Calculated properties

a free-standing (100) slab of nonpolar orthorhombic (Pbcn) ZrO$_{2}$ with 4 cation layers (5.0 x 5.6 x 5.2 Å reference cell for hkl, uncovered surfaces) was studied in r²SCAN+rVV10 (remark: not checked against measurements; the Pbcn crystal isn't quite a minimum; the film left that phase as it relaxed, and what it became depends on the search; the k-mesh can miss a band edge), where its ionisation energy I (mean of top and bottom faces) equals 7.68 eV, its electron affinity averaged over both surfaces equals 3.66 eV and its theoretical energy gap (counting any surface states) equals 4.02 eV. The reaction Si-O + H2 → Si-H + H-O of one molecule with one Si-O bond in amorphous Si2N2O (at one 1.64 Å bond picked as typical, with the attacked Si bonded to 1 O and 3 N, and the leaving O to 2 Si at an angle of 157° to the bond) was studied in r²SCAN+rVV10 (remark: this method missed its lab check on reaction energies; a learned potential made the glass), where its energy of reaction from the separated gas molecule and glass, negative when energetically favored equals 1.82 eV. Within r²SCAN+rVV10, B3-type AlN with Dy at 33.3% cation-site occupancy (no applied stress, one SQS realization with cell contents Al$_{32}$Dy$_{16}$N$_{48}$) is found to have an average effective coordination number of Al of 4.0, a mean bond length around Al of 1.921 Å, an average effective coordination number of Dy of 4.0, a mean bond length around Dy of 2.230 Å, an average effective coordination number of N of 3.4 and a mean bond length around N of 1.966 Å. interstitial O in amorphous In2O3 (at a site where it rests at charge 0 as a peroxide ion, with O bonded to In at 2.13 Å, and O bonded to In at 2.11 Å, In at 2.17 Å) was studied in DFT-HSE06 (remark: a learned potential made the glass; not checked against measurements, and a related check on crystals missed; the RPA puts such levels lower in energy; one site in one model; includes a lasting rearrangement of the glass), where its (0/−2) charge transition level below the CBM equals 0.46 eV. Within DFT-PBEsol, the band of the symmetric N-C stretch of CH3 bonded to N (mixed with the rock of CH3 bonded to N; 3 modes per cell) at the reacting site after the step Si-H* + Hf(NMe2)4 → Si-Hf(NMe2)3* + HNMe2 on Si0.5Ge0.5(100)-(2×1), with one H on each dimer atom (1.2 nm² cell) (remark: not checked against measurements; one random arrangement of the alloy; the product may have lower forms; rough, from few k-points) is found to have an absolute IR intensity A per cell (E ∥ surface, both directions summed) of 350 km/mol. Bi-doped rutile TiO$_{2}$ with 2 Bi replacing Ti and 1 O vacancy per 16 formula units (T = 0 K, single domain, strain fixed at the zero-stress geometry, most favorable configuration found, SG Cm, ideal rutile cell axes, a ≤ b) was studied in r²SCAN+rVV10 with PBEsol's Born charges and ε∞ (remark: this method missed its lab check; the rutile cell can't hold a distortion that may lower it; the cell is polar, so this may be a frozen ferroelectric's response; undoped rutile TiO2 comes out much too soft), where its mean static relative permittivity equals 194, its static dielectric tensor component ε$_{aa}$ equals 156, its static relative permittivity along the b axis equals 156 and its static dielectric tensor component ε$_{cc}$ equals 271. Within transition-state theory on RPBE//r²SCAN+rVV10, the reaction Cl* + H* → HCl(g) (recombinative desorption) at neighbouring atoms of two dimers in one row (Si-Cl and Si-H) on otherwise clean Si(001)-2×1 with in-plane strain ε∥ = +3.0% (2.51 nm² surface cell) (remark: r2SCAN+rVV10 missed its lab check on barriers; a bare dimer is flat rather than buckled in some state; a lower path may exist; on this stretched face a flat dimer may be lower; the products lie above the transition state; the saddle may be that of another motion) is found to have a log10(k/s⁻¹) at 400 °C of -2.4, a log10(k/s⁻¹) at 600 °C of 1.3, a log10(k/s⁻¹) at 800 °C of 3.7 and a log10(k/s⁻¹) at 1000 °C of 5.3. Within rev-vdW-DF2, NH3 adsorbed on Ir(111) precovered with 13.6 F per nm² (1.03 nm² cell) is found to have a sum of net atomic Bader charges over the adsorbate of 0.42 e, a work function change upon adsorption, ΔΦ of -0.70 eV and a highest harmonic vibrational frequency of the adsorbate of 3281 cm^-1.